Calculated properties

With WC, we obtain for Zn substituting for Au in a sheet of Au2BrI (25% Zn) a calculated largest energy gap near the Fermi level of 0.813 eV and a calculated E_LUMO − E_HOMO of 0.000 eV. Calculations on the (100) surface of Sc₄CS₃ in I4/mmm, #139 (thickness t = 10.1 Å) with DFT-PBEsol yield a surface energy per unit area of 0.7 J/m^2. With DFT-PBEsol, we obtain for the (110) surface of TiPtAu in P4/nmm, #129 (thickness t = 9.5 Å) (remark: doubtful) a density of electronic states g(E) within roughly 0.2 eV on either side of the Fermi level of 0.602 states/eV per atom. With DFT-HSE06, we obtain for Ba₄SbAsH₂ in Imma, #74 a crystal density of 5.110 g/cm3, a mean nearest-neighbour distance of 2.808 Å, a cell length a of 7.154 Å, a unit-cell edge length b of 7.167 Å, a lattice parameter c of 18.97 Å and an average distance between Sb and its 14 nearest neighbours of 3.726 Å. With HSE06+D3(BJ), we obtain for a neutral Se vacancy (site 1 of 3) in InGaSeTe in P3m1, #156 (cell size N_atoms = 36) a calculated largest energy gap near the Fermi level of 0.724 eV and a calculated E_LUMO − E_HOMO of 0.724 eV. Calculations on a Cl-for-O substitution in HfZr₃O in R3̄m, #166 (1-in-7 replacement) with DFT-r2SCAN yield a density of electronic states g(E) within roughly 0.4 eV on either side of the Fermi level of 0.731 states/eV per atom. Calculations on a neutral Pt-on-Se antisite defect (site 7 of 9) in ordered PtSe₁.₈Te₀.₂ in P1, #1 (cell size N_atoms = 30) with DFT (LDA) yield a density of electronic states g(E) within roughly 0.4 eV on either side of the Fermi level of 0.247 states/eV per atom. Calculations on a neutral In vacancy (site 4 of 4) in In₄Ga₂AlP₇ in R3m, #160 (42 atoms per supercell, pure elements as reference) with MACE-MPA-0 (machine-learned potential) yield a defect formation energy of 3.0 eV. Calculations on Se substituting for O in Ba2MgB2O6 in R-3m (1 in 24) with DFT-HSE06 (remark: doubtful: the cell isn't fully relaxed) yield a substitutional energy of 4.5 eV. With DFT-r2SCAN, we obtain for a Ta-for-Y substitution in YSc₄Hf in Amm2, #38 (1-in-6 replacement) a cell length a of 5.190 Å, a unit-cell edge length b of 3.312 Å, a lattice parameter c of 17.43 Å, an average bond length at the dopant site (12 nearest neighbors) of 3.225 Å and an atomic volume change ΔΩ/Ω0 of -2.222 %. With SCAN+rVV10, we obtain for a C-for-B substitution in LaOs₂B₂ in Fddd, #70 (1-in-12 replacement) a density of electronic states g(E) within roughly 0.4 eV on either side of the Fermi level of 0.365 states/eV per atom. With DFT-r2SCAN, we obtain for a (110) film of HfPd₂Sn (thickness ~9 Å, Ti replacing the outermost Hf atoms) an E_vac − EF of 4.4 eV.